monoclinic TaNdO4(010) (space group C2/c) was studied in DFT (r2SCAN), where its surface energy per unit area equals 0.80 J/m2.
trigonal ZrTh2O6(0001) (space group P-3m1) was studied in DFT (r2SCAN), where its surface energy per unit area equals 0.80 J/m2.
Within DFT (r2SCAN), the (301) surface of Ta3Co3GaSiAs (space group C2221) (no spin) is found to have a surface energy per unit area of 2.78 J/m2.
hexagonal Cu3Li(10-10) (space group P63/mmc) was studied in DFT (PBEsol), where its surface energy per unit area equals 1.39 J/m2.
Within DFT (r2SCAN), rhombohedral LaBN2(10-11) (space group R-3c) is found to have a surface energy per unit area of 1.23 J/m2.
The (01-18) surface of CdInSbTe (space group R3m) was studied in r²SCAN+rVV10, where its surface energy per unit area equals 0.46 J/m2.
Within DFT (r2SCAN), pyroxene-type GaBiO3(010) (remark: may be polar) is found to have a surface energy per unit area of 1.99 J/m2.
The (301) surface of Cs2AuH2 (space group I4/mmm) was studied in r²SCAN+rVV10, where its surface energy per unit area equals 0.20 J/m2.
Within DFT (r2SCAN), triclinic Y4SrSi3O13(010) (space group P1) is found to have a surface energy per unit area of 1.10 J/m2.
Within DFT (r2SCAN), orthorhombic InCuPtNi(010) (space group Pmmm) (non-spin-polarized) is found to have a surface energy per unit area of 1.61 J/m2.
Within DFT (r2SCAN), the (130) surface of La2WO6 (space group Ccce) is found to have a surface energy per unit area of 0.82 J/m2.
Within DFT (r2SCAN), the (0001) surface of La3Ir2 (space group R-3m) is found to have a surface energy per unit area of 0.30 J/m2.
Within DFT (r2SCAN), the (311) surface of double perovskite Ba2YBiO6 (space group Fm-3m) is found to have a surface energy per unit area of 1.14 J/m2.
tetragonal BiPb2Sr(212) (space group P4/mmm) was studied in r²SCAN+rVV10 (remark: perhaps lowered by a distortion), where its surface energy per unit area equals 0.56 J/m2.
Within DFT (r2SCAN), orthorhombic Ga3Hf4Y2N3(100) (space group Cmcm) is found to have a surface energy per unit area of 1.77 J/m2.
hexagonal GaZr4Sb(11-20) (space group P-6m2) was studied in DFT (r2SCAN), where its surface energy per unit area equals 1.39 J/m2.